Computed values

| Formula | Symmetry | Method | Lowest optical-branch frequency at the BZ center (negative for an imaginary mode) [1/cm] |
|---|---|---|---|
| ordered Rb0.5Li2.5Bi | P3m1 | DFT-r2SCAN | 26.50 |